DFT results

Crystal; Case; Functional; Remark; ε∞ (E ⊥ c); ε∞,∥
wurtzite GaN with La on 16.7% of the cation sites; (0001) film at -3% biaxial strain, one quasi-random Ga40La8N48 cell; DFT (LDA); the same calculation in r2SCAN+rVV10 missed its lab check; 6.53; 6.87
wurtzite GaN with Zn on 16.7% of the cation sites and Ti on 16.7% of the cation sites; (0001) film at -2% biaxial strain, one quasi-random Ga32Zn8Ti8N48 cell; r2SCAN+rVV10; this method missed its lab check; 6.11; 6.43
wurtzite Al0.75Sc0.25N with Y on 16.7% of the cation sites; stress-free, one quasi-random Al28Sc12Y8N48 cell; DFT-PBEsol; the same calculation in r2SCAN+rVV10 missed its lab check; 5.72; 5.97
wz-GaN:Sr,Ti with 8.33% Sr and 8.33% Ti as percentages of all cation sites; stress-free, one quasi-random Ga40Sr4Ti4N48 cell; r2SCAN+rVV10; this method missed its lab check; 5.91; 6.16
wurtzite-structure AlN with an overall cation-site Sc fraction of 16.7% and the dopants filling adjacent cation layers along c in turn; stress-free, Al40Sc8N48 cell; DFT-HSE06; the same calculation in r2SCAN+rVV10 missed its lab check; 4.49; 4.58
wurtzite AlN with B on 4.17% of the cation sites; (0001) film at -1% biaxial strain, one quasi-random Al46B2N48 cell; r2SCAN+rVV10; this method missed its lab check; 4.20; 4.42
w-AlN:Lu with Lu at 8.33% of cation sites; (0001) film at +3% biaxial strain, one quasi-random Al44Lu4N48 cell; DFT-r2SCAN; the same calculation in r2SCAN+rVV10 missed its lab check; 4.48; 4.63
wurtzite GaN with Yb on 25% of the cation sites; stress-free, one quasi-random Ga36Yb12N48 cell; r2SCAN+rVV10; this method missed its lab check; 5.74; 5.86
w-Zn0.67Mg0.33O:Be with Be at 16.7% of cation sites; stress-free, one quasi-random Zn24Mg16Be8O48 cell; r2SCAN+rVV10; this method missed its lab check; 3.47; 3.54
w-Al0.83Sc0.17N:Lu with Lu at 12.5% of cation sites; stress-free, one quasi-random Al34Sc8Lu6N48 cell; DFT-r2SCAN; the same calculation in r2SCAN+rVV10 missed its lab check; 4.87; 5.11
w-ZnO with Na at 4.17% of the metal sites and charge-balancing vacancies at 2.08% of the O sites; stress-free, one quasi-random Zn46Na2O47 cell; DFT-HSE06; the same calculation in r2SCAN+rVV10 missed its lab check; 3.66; 3.70
wz-Al0.83Sc0.17N containing compensating V_cation (4.17% of cation sites) and V_N (4.17% of N sites); stress-free, one quasi-random Al38Sc8N46 cell; DFT-PBEsol; the same calculation in r2SCAN+rVV10 missed its lab check; 5.20; 5.35
wz-AlN:Mg,Ti with 16.7% Mg and 16.7% Ti as percentages of all cation sites; stress-free, one quasi-random Al32Mg8Ti8N48 cell; DFT (LDA); the same calculation in r2SCAN+rVV10 missed its lab check; 5.35; 5.73
wz-GaN:Ca,Ti with 12.5% Ca and 12.5% Ti as percentages of all cation sites; stress-free, one quasi-random Ga36Ca6Ti6N48 cell; DFT (LDA); the same calculation in r2SCAN+rVV10 missed its lab check; 6.34; 6.57
wz-AlN:Ca,Zr with 16.7% Ca and 16.7% Zr as percentages of all cation sites; (0001) film at -2% biaxial strain, one quasi-random Al32Ca8Zr8N48 cell; DFT-PBEsol; the same calculation in r2SCAN+rVV10 missed its lab check; 5.61; 5.79
wurtzite AlN with Li on 8.33% of the cation sites and Hf on 16.7% of the cation sites; stress-free, one quasi-random Al36Hf8Li4N48 cell; DFT-HSE06; the same calculation in r2SCAN+rVV10 missed its lab check; 4.60; 4.81
wurtzite GaN with Be on 8.33% of the cation sites and Ge on 8.33% of the cation sites; stress-free, one quasi-random Ga40Be4Ge4N48 cell; DFT-r2SCAN; the same calculation in r2SCAN+rVV10 missed its lab check; 5.35; 5.54
w-GaN:Nd with Nd at 16.7% of cation sites; stress-free, one quasi-random Ga40Nd8N48 cell; DFT-HSE06; the same calculation in r2SCAN+rVV10 missed its lab check; 5.64; 5.72
wurtzite GaN with Mg on 25% of the cation sites and Sn on 25% of the cation sites; stress-free, one quasi-random Ga24Mg12Sn12N48 cell; DFT-HSE06; the same calculation in r2SCAN+rVV10 missed its lab check; 5.33; 5.50
wurtzite AlN with Ca on 33.3% of the cation sites and V on 16.7% of the cation sites; stress-free, one quasi-random Al24Ca16V8N48 cell; DFT-HSE06; the same calculation in r2SCAN+rVV10 missed its lab check; 5.16; 5.01
w-AlN:B with B at 16.7% of cation sites; (0001) film at -3% biaxial strain, one quasi-random Al40B8N48 cell; DFT (LDA); the same calculation in r2SCAN+rVV10 missed its lab check; 4.53; 4.86
w-GaN:La with La at 33.3% of cation sites; stress-free, one quasi-random Ga32La16N48 cell; r2SCAN+rVV10; this method missed its lab check; 6.88; 6.86
wurtzite AlN with O on 6.25% of the anion sites and compensating vacancies on 2.08% of the cation sites; stress-free, Al47N45O3 cell; r2SCAN+rVV10; this method missed its lab check; 4.09; 4.26
wurtzite GaN with Mg on 6.25% of the cation sites and compensating vacancies on 2.08% of the N sites; stress-free, one quasi-random Ga45Mg3N47 cell; DFT-PBEsol; the same calculation in r2SCAN+rVV10 missed its lab check; 6.09; 6.37
hafnium-doped wurtzite AlN (6.25% of the cation sites) with 2.08% compensating cation vacancies; (0001) film at -1% biaxial strain, one quasi-random Al44Hf3N48 cell; DFT-PBEsol; the same calculation in r2SCAN+rVV10 missed its lab check; 4.76; 5.01
w-ZnO:Cd with Cd at 4.17% of cation sites; stress-free, one quasi-random Zn46Cd2O48 cell; DFT-HSE06; the same calculation in r2SCAN+rVV10 missed its lab check; 3.76; 3.82
wurtzite AlN with Mg on 8.33% of the cation sites and Hf on 8.33% of the cation sites; (0001) film at +3% biaxial strain, one quasi-random Al40Mg4Hf4N48 cell; DFT (LDA); the same calculation in r2SCAN+rVV10 missed its lab check; 4.87; 5.17
ZnO (wurtzite, [V_O] = 2.08% of O sites, uncompensated); stress-free, Zn48O47 cell; DFT (LDA); the same calculation in r2SCAN+rVV10 missed its lab check; 4.92; 5.02
wz-AlN:Ca,Sn with 8.33% Ca and 8.33% Sn as percentages of all cation sites; stress-free, one quasi-random Al40Ca4Sn4N48 cell; r2SCAN+rVV10; this method missed its lab check; 4.57; 4.77
wurtzite AlN with Mg on 8.33% of the cation sites and O on 8.33% of the anion sites; stress-free, one quasi-random Al44Mg4N44O4 cell; DFT-r2SCAN; the same calculation in r2SCAN+rVV10 missed its lab check; 4.07; 4.26
w-AlN:B with B at 2.08% of cation sites; stress-free, one quasi-random Al47BN48 cell; DFT-r2SCAN; the same calculation in r2SCAN+rVV10 missed its lab check; 4.20; 4.38
w-AlN:Y with Y at 8.33% of cation sites; (0001) film at +3% biaxial strain, one quasi-random Al44Y4N48 cell; DFT-r2SCAN; the same calculation in r2SCAN+rVV10 missed its lab check; 4.52; 4.65